DFT results

compound & space group & system & functional & result \\
\hline
AlNbZrC & #186 & substitutional Ga impurity at the Al site, 1 in 8 & r2SCAN+SOC & near-Fermi-level density of states (DOS, window half-width ≈ 0.4 eV) 0.334 states/eV per atom \\
PdPt$_{2}$Co$_{5}$ & #25 & substitutional Au impurity at the Pt site (next to 6 Co, 4 Pd and 2 Pt), 1 in 8 & BEEF-vdW & near-Fermi-level density of states (DOS, window half-width ≈ 0.4 eV) 1.102 states/eV per atom; spin polarization near the Fermi level -62.84 %; total spin magnetic moment of the cell 38.51 μ_B; max. atomic spin moment m$_{s}$ 1.783 μ_B \\
Ni$_{11}$AsSi$_{4}$ & #38 & close pair & HSE06 & near-Fermi-level density of states (DOS, window half-width ≈ 0.4 eV) 0.441 states/eV per atom \\
Zn$_{11}$NiY & #2 & neutral antisite Ni on the Zn sublattice (next to 1 Ni, 2 Y and 9 Zn), 26-atom cell & MS1 & near-Fermi-level density of states (DOS, window half-width ≈ 0.4 eV) 0.390 states/eV per atom \\
Cu$_{2}$RhMg$_{3}$ & #164 & - & HSE06 & near-Fermi-level density of states (DOS, window half-width ≈ 0.4 eV) 0.337 states/eV per atom \\
Hf3ZrNb2N6 & P-6m2 & neutral Hf-on-Zr antisite, 48-atom cell & PBEsol & near-Fermi-level density of states (DOS, window half-width ≈ 0.4 eV) 0.334 states/eV per atom \\
In2Te & P-3m1 & neutral In-on-Te antisite, 54-atom cell & r2SCAN & near-Fermi-level density of states (DOS, window half-width ≈ 0.4 eV) 0.284 states/eV per atom \\
CuBa$_{2}$GeSi$_{2}$ & #69 & - & BEEF-vdW & near-Fermi-level density of states (DOS, window half-width ≈ 0.4 eV) 0.352 states/eV per atom \\
Sc2MgGa & Fm-3m & - & r2SCAN & near-Fermi-level density of states (DOS, window half-width ≈ 0.4 eV) 0.646 states/eV per atom \\
CoErC & #131 & - & r2SCAN & near-Fermi-level density of states (DOS, window half-width ≈ 0.4 eV) 0.680 states/eV per atom; spin polarization near the Fermi level -49.53 %; max. atomic spin moment m$_{s}$ 2.914 μ_B \\
Al$_{4}$IrYSi$_{2}$ & #123 & substitutional Pd impurity at the Ir site, 1 in 4 & HSE06 & near-Fermi-level density of states (DOS, window half-width ≈ 0.4 eV) 0.242 states/eV per atom \\
CoY$_{2}$LaSr & #10 & substitutional Sc impurity at the La site, 1 in 6 & r2SCAN & near-Fermi-level density of states (DOS, window half-width ≈ 0.4 eV) 1.084 states/eV per atom \\